Simulation summary

PBE gives K<sub>2</sub>LiVS<sub>4</sub> (Fddd, orthorhombic) a volume per atom of 26.9 Å³ per atom.
r2SCAN predicts that Tl<sub>4</sub>MoO<sub>5</sub> (P6<sub>3</sub>, hexagonal) has a volume per atom of 26.1 Å³ per atom.